With ωB97M-V//ωB97X-D3(BJ), we obtain for gaseous FeI2(CO)3 (name: tricarbonyldiiodoiron) (remark: a ground state's spin is unsure) an E(singlet) − E(triplet) of 0.07 eV and a change in electronic energy from triplet to quintet of 0.08 eV.
Calculations on the reaction MoH2(EtCp)2(g) + 4 CH3CH2OH(g) → Mo(s) + 4 CH3CHO(g) + 7 C2H4(g) with ωB97M-V with measured sublimation enthalpies (remark: this method missed its lab check) yield a reaction enthalpy ΔH at T = 298 K of 4.89 eV.